formula  space group  case  method  remark  substitution energy E_sub [eV]
NbTi2Si3C6  P3m1, #156  In-for-Ti substitution (In_Ti) (site 1 of 2), 1-in-6 replacement  BEEF-vdW  -  2.32
Sc9ZrAl2  P4/mmm, #123  Ga-for-Al substitution (Ga_Al), 1-in-4 replacement  PET-OMat-S (machine-learned potential)  -  -0.26
AuCu5Zn2  Pbam  Ni substituting for Au, 1 in 4  DFT (PBEsol)  -  0.07
TaSiC2  P-4m2, #115  Nb-for-Ta substitution (Nb_Ta), 1-in-8 replacement  DFT (r2SCAN)  -  0.18
Zn3S2Te  R3m, #160  Al-for-Zn substitution (Al_Zn) (next to 3 S and 1 Te), 1-in-12 replacement  hybrid DFT (HSE06)  doubtful: it includes the strain energy of another functional's geometry  1.31
β-Mn-type Mo3Al2C  -  Sn-for-Al substitution (Sn_Al), 1-in-16 replacement  AM05  doubtful: it includes the strain energy of another functional's geometry  1.18
KGeTe3  P-1, #2  Ba-for-K substitution (Ba_K), 1-in-6 replacement  DFT (LDA)  doubtful: it includes the strain energy of another functional's geometry  -1.38
L21 Co2FeAl  -  Zn-for-Al substitution (Zn_Al), 1-in-8 replacement  DFT (PBEsol)  -  1.15
A15 Ta3Au  -  As-for-Au substitution (As_Au), 1-in-8 replacement  AM05  doubtful: it includes the strain energy of another functional's geometry  -0.69
BaPt3Cu2  P6/mmm, #191  La-for-Ba substitution (La_Ba), 1-in-6 replacement  DFT (r2SCAN)  -  -1.22
SnSi3Ge4  Fmm2  In substituting for Sn, 1 in 4  r2SCAN+SOC  -  0.40
MgScPtAu  F-43m  Cd substituting for Au, 1 in 16  GAM  doubtful: it includes the strain energy of another functional's geometry  0.71
Y2Pt3ZnGa4  C222, #21  Au-for-Pt substitution (Au_Pt) (4-fold site), 1-in-9 replacement  PET-OMat-S (machine-learned potential)  -  0.70
Sn2GeSi  Pm  Bi substituting for Sn (site 4 of 6), 1 in 12  vdW-DF3-opt1  doubtful: it includes the strain energy of another functional's geometry  0.73
Hf3Zr4N7  R3, #146  Se-for-N substitution (Se_N) (site 2 of 3), 1-in-14 replacement  DFT (PBEsol)  doubtful  4.39
NbPtS4  P-3m1  Sb substituting for S (next to 3 Nb), 1 in 16  r2SCAN+D3(BJ)  doubtful  2.09